{"compound": "interstitial oxygen in low-density amorphous InGaZnO4 (5.53 g/cm³)", "system": "at a site where it rests at charge 0 as a peroxide ion, with O bonded to Zn at 2.00 Å, Ga at 2.05 Å, In at 2.38 Å, and O bonded to Zn at 1.97 Å, Zn at 2.11 Å, Fermi level at the conduction band minimum, against ½O2", "method": "DD-PBE0", "remark": "a learned potential made the glass; not checked against measurements, and a related check on crystals missed; one site in one model", "formation energy (charge 0) [eV]": 0.97}
{"compound": "Ti(CH3CH(CH3)O) adsorbed on Si/Ti-terminated C54-TiSi2(131) (axes a < b < c)", "method": "rev-vdW-DF2", "remark": "this method missed its lab check", "formation energy (against Ti(s), CH4(g), H2O(g) and H2(g)) [eV]": -0.17}
{"compound": "H_i defect in amorphous In-Ga oxide, cation ratio In:Ga = 3:1", "system": "site-averaged, Fermi level at the conduction band minimum (n-type limit), ½H2 reference", "method": "HSE06 hybrid DFT", "remark": "a learned potential made the glass; not checked against measurements", "formation energy (charge +1) [eV]": -0.95}
{"compound": "interstitial carbon near the 4H-SiC(1-100)/SiO2 interface", "system": "5.7 Å into the amorphous SiO2 from interface 1, bonded to 1 O + 1 Si at charge +2, bonded to 1 O + 2 Si at charge -2, Fermi level at the VBM of 4H-SiC, against graphite", "method": "HSE06 hybrid DFT", "remark": "one site in one model; includes a wider rearrangement of the stack; not checked against measurements", "formation energy (charge +2) [eV]": 3.24, "formation energy (charge 0) [eV]": 4.07, "formation energy (charge -1) [eV]": 7.57}